Calculated properties

CaAl₂O₄ in P2₁/m, monoclinic, compare: structure; PBE against the same structure; GGA-PBE energy difference, this structure minus the lower one in the trial report: 1 meV atom⁻¹